DFT results

- Pd2B(110) (Pnnm)/ZnAl2S4(111) (Fd-3m) interface: r2SCAN+rVV10 (remark: this method failed a lab check: work of separation) ideal work of separation 1.68 J m⁻²
- K(100) (Im-3m)/LiBr(100) (Fm-3m) interface: r2SCAN+rVV10 (remark: this method failed a lab check: work of separation) ideal work of separation 0.108 J m⁻²
- Fd-3m Si(111) on Cmcm InVO4(010): r2SCAN+rVV10 ideal work of separation 2.46 J m⁻², shortest interfacial contact distance 1.69 Å, interface dipole potential step ΔV -2.35 eV
- Ag(111) (Fm-3m)/BaMg2As2(0001) (P-3m1) interface, lattice match 2: r2SCAN+rVV10 (remark: this method failed a lab check: work of separation) ideal work of separation 1.13 J m⁻²
- As2Te3(100) (C2/m) covered by BaZnO2(0001) (P3121): r2SCAN+rVV10 with HSE06 band edges VBO (film relative to the substrate) -1.77 eV, CBO (film relative to the substrate) 1.55 eV
- Ca2Al2O5(010) (Ima2) covered by ZnP2(001) (P43212): r2SCAN+rVV10 with HSE06 band edges VBO (film relative to the substrate) 1.88 eV, CBO (film relative to the substrate) -1.28 eV
- Al(111) (Fm-3m)/Mg4Ta2O9(0001) (P-3c1) interface: r2SCAN+rVV10 (remark: this method failed a lab check: work of separation) ideal work of separation 0.614 J m⁻²
- NiS(10-11) (R3m)/Ti5Si4(001) (P41212) interface: r2SCAN+rVV10 ideal work of separation 3.03 J m⁻², shortest interfacial contact distance 2.21 Å, junction contact potential 1.87 eV
- AlSb(001) contacted by Ta: r2SCAN with HSE06 band edges (remark: this method failed a lab check: a barrier's change between two contacts on one III–V crystal; this method failed a lab check: a barrier's change between two nitrides or other such compounds on Si or Ge) Schottky barrier height for electrons 0.971 eV, Schottky barrier height for holes 0.600 eV
- Ge/SiGe (Ge content 84.375%) heterojunction, strained to Ge (001): HSE06+SOC CBO (second layer relative to the first layer) 0.0280 eV, VBO (first layer relative to the second layer) 0.0999 eV, theoretical energy gap of the first layer 0.716 eV, theoretical energy gap of the second layer 0.844 eV
- CoSn2(101) (I4/mcm)/PtO2(110) (Pnnm) interface: r2SCAN+rVV10 shortest interfacial contact distance 1.90 Å, interface dipole potential step ΔV -2.88 eV
- I4/mmm Na2HgO2(001) on Fd-3m Ge(111): r2SCAN+rVV10 ideal work of separation 0.972 J m⁻², shortest interfacial contact distance 1.74 Å, interface dipole potential step ΔV -0.937 eV
- Cmcm ScSi(010) on P21/c Bi2O3(10-1): r2SCAN+rVV10 with HSE06 band edges (remark: this method failed a lab check: a barrier's change between two metals on one substrate) Schottky barrier height for electrons 1.12 eV, Schottky barrier height for holes 1.94 eV
- Tl(0001)/Ta-terminated Ta2N(10−11): r2SCAN+rVV10 ideal work of separation 2.39 J m⁻², W_adh (upper limit 2 × metal surface energy) 0.938 J m⁻², contact angle 0 deg, interfacial distance 1.70 Å
- W(110) on YOF(0001) (rhombohedral oxyfluoride structure): r2SCAN+rVV10 interfacial distance 2.25 Å
- Ge(110) (Fd-3m) covered by Dy2O2Te(103) (I4/mmm): r2SCAN+rVV10 with HSE06 band edges (remark: 4f levels left out) VBO (film relative to the substrate) -1.24 eV, CBO (film relative to the substrate) -0.244 eV
- Rh3Ni on amorphous ZrO2: DFT-r2SCAN (remark: a learned potential made the glass) work function of the metal surface exposed by separating the interface 4.70 eV, unrelaxed work of separation 1.84 J m⁻²
- TiN(100) (Fm-3m)/SrBi2O4(100) (C2/m) interface: r2SCAN+rVV10 shortest interfacial contact distance 2.16 Å, interface dipole potential step ΔV 0.764 eV
- ZrGe2(010) (Cmcm) on a CdSe(100) (F-43m) substrate: r2SCAN+rVV10 with HSE06 band edges (remark: this method failed a lab check: a barrier's change between two metals on one substrate) Schottky barrier height for electrons 0.561 eV, Schottky barrier height for holes 0.829 eV
- NiZnLa2O6(21-31) slab (space group R-3, no. 148), no spin: r2SCAN+U (remark: may be polar) specific surface energy 1.67 J m⁻²
- Tl(0001) on Mo2C(111) (ζ-Fe2N structure): r2SCAN+rVV10 ideal work of separation 1.96 J m⁻², W_adh (upper limit 2 × metal surface energy) 0.938 J m⁻², contact angle 0 deg, interfacial distance 1.66 Å
- AlGaN (Al content 6.25%)/InGaN (In content 25%) heterojunction, strained to GaN (10−10): HSE06+SOC (remark: this method failed a lab check: barrier for holes) VBO (first layer relative to the second layer) -0.232 eV
- NiSi(111) (Pnma)/Ba2PCl(0001) (R-3m) interface: r2SCAN+rVV10 (remark: this method failed a lab check: work of separation) ideal work of separation 0.637 J m⁻²
- NiB(111) (Cmcm) on a MnTe(10-12) (P63/mmc) substrate: r2SCAN+rVV10 with HSE06 band edges (remark: this method failed a lab check: a barrier's change between two metals on one substrate) Schottky barrier height for electrons 0.881 eV, Schottky barrier height for holes 0.184 eV
- MoPt2-type Pt2V(110) slab: DFT-r2SCAN specific surface energy 2.06 J m⁻²
- Fm-3m Pt(111) on P6222 TaGe2(10-10), fit 4: r2SCAN+rVV10 ideal work of separation 3.98 J m⁻², shortest interfacial contact distance 2.41 Å, junction contact potential 1.85 eV
- Ti3Mg/a-SiO2 gate stack: DFT-r2SCAN (remark: a learned potential made the glass) effective work function (EWF) 3.38 eV, work function of the metal surface exposed by separating the interface 3.35 eV, unrelaxed work of separation 1.87 J m⁻²
- Ni2Si(100) (Pnma) on an YOF(01-12) (R-3m) substrate: r2SCAN+rVV10 with HSE06 band edges (remark: this method failed a lab check: a barrier's change between two metals on one substrate) Schottky barrier height for electrons 2.56 eV, Schottky barrier height for holes 4.09 eV
- P63/mmc Al5C3N(0001) on C2/m NiPS3(001): r2SCAN+rVV10 with HSE06 band edges VBO (film relative to the substrate) 1.50 eV, CBO (film relative to the substrate) 0.803 eV
- CoSn(10-10) (P6/mmm)/AgGaSe2(110) (I-42d) interface, lattice match 2: r2SCAN+rVV10 (remark: this method failed a lab check: work of separation) ideal work of separation 1.53 J m⁻²
- TaSb2(20-1) (C2/m)/CaGa2As2(10-14) (R-3m) interface: r2SCAN+rVV10 (remark: this method failed a lab check: work of separation) ideal work of separation 0.754 J m⁻²
- Sr3SiO5(101) (P4/ncc)/MoTe2(0001) (P63/mmc) interface: r2SCAN+rVV10 ideal work of separation 0.470 J m⁻², shortest interfacial contact distance 2.89 Å, interface dipole potential step ΔV -0.407 eV